Calculated properties

MgV2Cl6 (C2/m), neutral Cl vacancy (next to 2 Mg and 1 V), 27-atom cell by MS1 (remark: not the ground state) → M_tot per cell 19 Bohr magnetons, max. atomic spin moment ms 2.843 Bohr magnetons